{"compound": "tetragonal Cl2 I2 Mg1 Rb2", "space_group": "I4/mmm", "method": "r²SCAN shifted to the HSE06 gap+SOC", "ordinary index no at 589 nm (E ⊥ c)": 1.80, "real part of the refractive index for E ∥ c at 589 nm": 1.85}
{"compound": "trigonal Ce2 Ra1 Te3", "space_group": "P-3m1", "method": "r²SCAN+rVV10", "net magnetization [μ_B/atom]": 0.44}
{"compound": "orthorhombic Al2 Ge1 O4", "space_group": "Ama2", "method": "DFT-r2SCAN", "C11 [GPa]": 136, "C12 [GPa]": 35.5, "C13 [GPa]": 43.5, "C22 [GPa]": 87.8, "C23 [GPa]": 15.8, "C33 [GPa]": 163}
{"compound": "cubic Ba2UCmO6", "space_group": "Fm-3m", "method": "r²SCAN+U", "average electron effective mass [m_e]": 2.30}